First-principles data

| Compound | Symmetry | Theory | Magnetic moment [μB per atom] |
|---|---|---|---|
| tetragonal TcCl₄ | I4/mmm | r²SCAN+rVV10 | 0.60 |
| cubic NaZnN | F-43m | DFT (PBEsol) | 0.00 |